one-shot HSE06 on r2SCAN+rVV10 orbitals and geometries run on unsupported (111) nanosheet comprising 5 cationic layers of m-ZrO2 (P21/c), with 1 NH3 taken up on each face per 49 Å² cell (remark: not checked against measurements; sensitive to the arrangement of H; the k-mesh can miss a band edge) finished: ionisation energy I (mean of top and bottom faces) = 6.78 eV, electron affinity E_vac − EC (avg. of both sides) = 1.31 eV, computed band gap (counting any surface states) = 5.47 eV
r2SCAN+rVV10 run on unsupported 8-cation-layer Hf0.5Zr0.5O2 (112) slab cleaved from the tetragonal P42/nmc phase, indexed on a 3.6 × 3.6 × 5.2 Å cell, Hf and Zr in alternate planes, with 1 × (O replaced by NH) on each face per 37 Å² cell (remark: not checked against measurements; it may have no barrier to the lower form; sensitive to the arrangement of H; only metastable; the k-mesh can miss a band edge) finished: electron affinity from the bulk band edge for the surface with the higher vacuum level = 2.42 eV, bulk-based EA of the surface with the lower E_vac = 1.72 eV